RPBE//rev-vdW-DF2 predicts that the reaction of Mo(PF3)6 gas with 6 H2 gas to form solid molybdenum, 4 PF3(g), 2 PH3(g) and 6 HF(g) (remark: this method missed its lab check, putting depositions too far uphill) has an electronic energy of reaction of 3.88 eV, a reaction free energy at 200 °C with each gas at 1 bar of -0.52 eV, a reaction free energy at 300 °C with each gas at 1 bar of -1.45 eV and a reaction free energy at 400 °C with each gas at 1 bar of -2.36 eV.
r2SCAN+rVV10//rev-vdW-DF2 predicts that the reaction Rh(C2H4)2(acac)(g) + 9/2 CH3OH(g) → Rh(s) + Hacac(g) + 9/2 HCHO(g) + 4 CH4(g) (Hacac: acetylacetone (enol), acac: acetylacetonate) (remark: this method missed its lab check, putting depositions too far uphill) has an electronic energy of reaction of 0.87 eV, a reaction free energy at 200 °C with each gas at 1 bar of -2.38 eV, a reaction free energy at 300 °C with each gas at 1 bar of -2.92 eV and a reaction free energy at 400 °C with each gas at 1 bar of -3.46 eV.